r2SCAN+rVV10 predicts that the reaction O-H* + Hf(NO3)4 → O-Hf(NO3)3* + HNO3 on TiN(111), with a full layer of O in the places of the next N, and H on one O in three (0.93 nm² cell) (remark: this method missed its lab check on barriers; a lower path may exist) has a ΔE‡ relative to the separated reactants of -0.67 eV.
LAK gives fluorite-type lanthanum dihydride [Fm-3m] (crystal structure from r2SCAN) a ρ₀λ product (constant mean free path approximation) of 17.4 ×10⁻¹⁶ Ω m².
r2SCAN predicts that an O atom (neighbours Ga at 1.92 Å (which has 3 O), Zn at 2.03 Å (4 O), In at 2.23 Å (5 O), In at 2.33 Å (5 O); 2.68 Å from the defect) at interstitial H (charge -1; as H on metal; nearest metals Ga at 1.6 Å, In at 2.2 Å, Zn at 3.5 Å, Zn at 3.8 Å and In at 4.0 Å) in amorphous InGaZnO4 of low density (4.75 g/cm³) (remark: such values missed their lab check; a learned potential made the glass; usually not the lowest form at this charge) has a nuclear quadrupole coupling constant C_Q of ¹⁷O of -3.18 MHz and an EFG tensor asymmetry of 0.65.
PBE0-D3(BJ) predicts that gaseous Mn(allyl)2 (remark: a ground state's spin is unsure) has a permanent dipole moment of 1.02 D, a highest occupied molecular orbital eigenvalue, ε_HOMO of -4.87 eV, a calculated E_gap (HOMO-LUMO) of 3.68 eV, a zero-point vibrational correction of 364.1 kJ/mol, a S⦵(298 K) of 383 J/(mol K) and a harmonic frequency of the mode with the highest IR intensity of 1568 cm⁻¹.
PBEsol + SOC + Landauer transport predicts that the Σ53 (6-41)[11-2] symmetric tilt grain boundary in fcc Ir (remark: the same calculation in r2SCAN missed its lab check) has a resistance-area product of 0.566 fΩ m², an average probability of electron reflection of 52.3 % and a Landauer conductance divided by cross-sectional area of 0.9244 ×10¹⁵ S/m².
PBE0-D3(BJ)/SMD//B3LYP-D4 predicts that the wet-etch step in which H3PO4 in water breaks the Si-O bond of the SiO2 cluster model Si(OSiH3)2Cl-OSiH3 (explicit solvation by 3 further H2O, 1 mol dm⁻³ etchant, by an associative mechanism) (remark: this method missed its lab check) has a ΔG(separated reactants → reactant complex) at 25 °C of 33.1 kJ/mol, an activation free energy from the separated reactants to the first transition state (Si–O bond formation) at 25 °C of 56.2 kJ/mol, a G(adduct intermediate) − G(separated reactants) at 25 °C of 44.5 kJ/mol, a free energy of the second transition state (Si–O bond breaking and hydrogen transfer) with respect to the isolated reactants at 25 °C of 71.5 kJ/mol and a ΔG of the product complex vs. separated reactants (25 °C) of 40.5 kJ/mol.
ωB97M-V/SMD//B3LYP-D4 gives the aqueous oxidation of the Ge-H bond of GeH(GeH3)2-H (a cluster model of germanium) by H2O2 (4 further explicit waters, etchant at 1 mol/L, one-step oxidation) (remark: this method missed its lab check; probably too high, as this functional overestimates saddles with a long O-O bond) an electronic energy of the transition state relative to the separated reactants (Ge-O forms, H-O forms, Ge-H breaks, O-O breaks and 3 H transfers) of 117.3 kJ/mol.
optB88-vdW//rev-vdW-DF2 gives the reaction TiHCpCl2* → TiCpCl2* + H* on Al-terminated γ-TiAl(110) (remark: the same calculation in rev-vdW-DF2 missed its lab check; no saddle was found on the path) a proposed-path barrier height above the adsorbed initial state of 0.01 eV.
PBEsol on HSE06 geometries predicts that the Ir(i) defect in low quartz (silica) (charge +1, spin 1, about C2 symmetry, nucleus: Ir with 2 O at 2.08 Å, part of the defect and with the most spin) (remark: transition-metal guests' couplings missed their lab check; much of the isotropic part may be the PAW potential's error; the PAW potential made test molecules' isotropic parts too large; the orbital term is left out, and may be large; the isotropic part lacks core polarization) has an isotropic ¹⁹³Ir hyperfine coupling a of 464 MHz.
r2SCAN gives H interstitial in amorphous In-Ga-Zn-O (In:Ga:Zn = 1:1:4) (total charge +1, hydroxyl with metal–O distances 1.99 Å (Zn), 2.17 Å (In), 2.27 Å (Ga), H lying 1.81 Å from the nearest other O) (remark: a learned potential made the glass; this method's wavenumbers just missed their lab check) a ν_O-H (harmonic) of 3390 cm⁻¹, an O–H bond distance of 0.982 Å and a QB(H) of 0.61 e.
PBEsol + Boltzmann transport gives ditantalum silicide [I4/mcm] (remark: the same calculation in r2SCAN missed its lab check) an a-axis phonon-limited resistivity at 295 K of 43.5 uOhm cm, an electron-phonon resistivity at 295 K along [001] of 27.6 uOhm cm and an orientationally averaged phonon-limited resistivity at 295 K of 36.5 uOhm cm.
r2SCAN + a Boltzmann size-effect model gives D019 Al3Y [P63/mmc] ((10-11) top surface, current in that plane and perpendicular to [-12-10], single crystal with fully diffuse surfaces) (remark: not checked against measurements; its bulk resistivity comes from a calculation that missed its lab check) an electrical resistivity at T = 295 K for a square cross-section interconnect line with 5 nm width of 60.3 uOhm cm, an electrical resistivity at T = 295 K for a square cross-section interconnect line with 10 nm width of 38.5 uOhm cm and an electrical resistivity at T = 295 K for a square cross-section interconnect line with 20 nm width of 27.5 uOhm cm.
r2SCAN+rVV10 predicts that the reaction [C5H7O2]* + Mo(cht)(CO)3 → [C5H7O2]Mo(cht)(CO)2* + CO (Mo(cht)(CO)3 = tricarbonyl(cycloheptatriene)molybdenum) at a full inhibitor layer of acetylacetone (enol) (bound by Hacac → C5H7O2* + ½ H2; 3.3 per nm²) on clean molybdenum (110) surface (supercell area of 1.54 nm²) (remark: not checked against measurements; an unconfirmed saddle) has a ΔE‡ relative to the separated reactants of 1.61 eV and an activation barrier from the adsorbed state of 2.30 eV.
r2SCAN+rVV10//rev-vdW-DF2 predicts that Al(CH3CH(CH2)CH3)(Me-amd)* → Al(CH3CH(CH2)CH3)* + Me-amd* on the Al/Ir-terminated IrAl(110) surface (Me-amd: N,N'-dimethylacetamidinate) (remark: the same calculation in rev-vdW-DF2 missed its lab check) has an Ea from the adsorbed reactant of 0.73 eV.
scalar-relativistic ωB97M-V gives an isolated neutral Si–Ar atom pair (lowest-energy state found, with respect to the isolated atoms) (remark: not checked against measurements) a potential energy of interaction with the atoms 0.15 Å apart of 9126.1 eV, a potential energy of interaction with the atoms 0.2 Å apart of 5267.8 eV, a potential energy of interaction with the atoms 0.25 Å apart of 3313.2 eV, a potential energy of interaction with the atoms 0.3 Å apart of 2249.4 eV, a potential energy of interaction with the atoms 0.35 Å apart of 1632.2 eV and a potential energy of interaction with the atoms 0.4 Å apart of 1193.3 eV.
r2SCAN-D4//ωB97X-D3(BJ) predicts that gaseous As(OH)2 (name: dihydroxoarsenic) (remark: not checked against measurements) has a vertical IE of 7.83 eV, an adiabatic ionisation energy of 7.56 eV, an electron affinity at the fixed neutral geometry of 0.13 eV, an adiabatic electron affinity (AEA) of 0.68 eV and an anion vertical detachment energy of 0.90 eV.